DFT results

crystal	symmetry	system	method	remark	result	experimental value
Bi$_2$Sc$_2$Se$_3$TeS$_2$	-	2D slab	PBEsol	doubtful	E$_{vac}$ − E$_{CBM}$ 5.00 eV	-
3C-SiC	F$\bar{4}$3m, cubic	+1.2% axial strain in the [110] direction	GW (G0W0@PBE)	-	calculated E$_{gap}$ 2.09 eV	unstrained SiC (β (cubic, diamond-type), F-43m): band gap 2.2 eV
PtLiSi	F$\bar{4}$3m, cubic	biaxially strained by +3% in the (001) plane	AM05	without LO-TO splitting	ω$_{max}$(Γ) 455 cm⁻¹	-
BiI	Pm$\bar{3}$m, cubic	-	LDA (VWN)	doubtful	DOS near E$_F$ (about ±0.2 eV) 0.785 states/eV per atom	-